Simulation summary

We ran HSE06 on Sr_{Hf}-Va_{O} in monoclinic HfO2 and found that its transition level above valence band (0/-1) is 4.35 eV, its transition level below conduction band (0/-1) is 1.33 eV, its transition level above valence band (-1/-2) is 4.93 eV and its transition level below conduction band (-1/-2) is 0.76 eV.
When the Va_{B} defect in tetragonal Mg2B24C (P-4n2, no. 118) (8i Wyckoff site with reduced coordinates (0.08, 0.33, 0.6)) is calculated with HSE06, the transition level above valence band (+1/0) is 0.35 eV, the transition level below conduction band (+1/0) is 3.04 eV, the transition level above valence band (0/-1) is 0.91 eV, the transition level below conduction band (0/-1) is 2.48 eV, the transition level above valence band (-1/-2) is 1.78 eV and the transition level below conduction band (-1/-2) is 1.61 eV.